Calculated properties

Within DFT (LDA), Si4GeSn3 in Cm (remark: doubtful: it includes the strain energy of another functional's geometry) is found to have a formation energy per atom of 0.13 eV/atom.

SnSTe in P3m1 was studied in r2SCAN+D3(BJ), where its formation energy per atom equals -0.27 eV/atom.

Pd3PtAu2In6 in Immm was studied in DFT-PBEsol, where its formation energy per atom equals -0.37 eV/atom.

Within WC, Cd5STe3Se in P1 (remark: doubtful: it includes the strain energy of another functional's geometry) is found to have a formation energy per atom of -0.45 eV/atom.

Within vdW-DF3-opt2, GaAl6P7 in R3m is found to have a formation energy per atom of -0.61 eV/atom.

Co2Cu2Al in I4/mmm was studied in DFT (LDA) (remark: doubtful: it includes the strain energy of another functional's geometry), where its formation energy per atom equals -0.10 eV/atom.

Within DFT-PBEsol, CuV2O6 in P-1 is found to have a formation energy per atom of -1.96 eV/atom.

BaSrBr2I2 in Imma was studied in optB86b-vdW (remark: doubtful: it includes the strain energy of another functional's geometry), where its formation energy per atom equals -2.33 eV/atom.

Cr5Pb in Cmmm was studied in DFT-PBEsol (remark: doubtful), where its formation energy per atom equals 0.50 eV/atom.

Within DFT (LDA), Ta2Pb in I4/mmm is found to have a formation energy per atom of 0.28 eV/atom.

Ga3ScO6 in R-3 was studied in DFT (r2SCAN), where its formation energy per atom equals -2.38 eV/atom.

In3TeSeS in P3m1 was studied in TM, where its formation energy per atom equals -0.38 eV/atom.

Within WC, L12 NiAu3 in Pm-3m is found to have a formation energy per atom of 0.10 eV/atom.

Within r2SCAN+D3(BJ), Si3GeCl8 in Pm is found to have a formation energy per atom of -1.11 eV/atom.

PdSnSb in F-43m was studied in hybrid DFT (HSE06), where its formation energy per atom equals -0.38 eV/atom.

M'-type LuTaO4 was studied in DFT (LDA), where its formation energy per atom equals -3.63 eV/atom.